DFT results

RuO2 (P42/mnm) was studied in PBEsol+DMFT, where its largest lasting moment of a d shell in the paramagnet equals 0.678 μB and its largest instantaneous moment of a d shell equals 1.672 μB. Within ωB97X, Rb₂CuAuCl₆ (I4/mmm) (remark: doubtful) is found to have a calculated widest gap near the Fermi level of 5.583 eV and a calculated gap between filled and empty levels of 5.583 eV. Within PBEsol, the neutral Mg self-interstitial in Mg₂Cd₂Zn₃S₇ (P1) (periodic cell with 28 atoms) is found to have a calculated widest gap near the Fermi level of 1.195 eV and a calculated gap between filled and empty levels of 1.195 eV. Within PBEsol, Tl2SnO3 (Pnma) is found to have a calculated widest gap near the Fermi level of 1.050 eV and a calculated gap between filled and empty levels of 1.050 eV.